Compound & System & Theory & Remark & Result \\
\hline
CuOCp adsorbed on Cu(111) & - & rev-vdW-DF2 & - & shortest bond from adsorbate Cu to surface Cu 2.44 Å; shortest O–Cu bond length between adsorbate and surface 1.99 Å; length of the longest C-C bond within the adsorbed species 1.45 Å; d(Cu–C) in the adsorbate 1.97 Å; d(Cu–O) in the adsorbate 1.85 Å \\
Cu(iPr-amd) adsorbed on Al-terminated θ-CuAl2(001) precovered with 3.8 CH3 per nm² & 1.83 nm² cell, iPr-amd: N,N'-diisopropylacetamidinate & rev-vdW-DF2 & the surface itself rearranges; the layer rearranges into a lower form than its reference; the search may have missed a lower arrangement of the layer & shortest bond from adsorbate Cu to surface Cu 2.33 Å; shortest Cu–Al bond length between adsorbate and surface 2.54 Å; shortest N–Al bond length between adsorbate and surface 1.96 Å; length of the longest C-C bond within the adsorbed species 1.53 Å; d(Cu–N) in the adsorbate 1.90 Å; maximum C-N bond length within the adsorbate 1.49 Å \\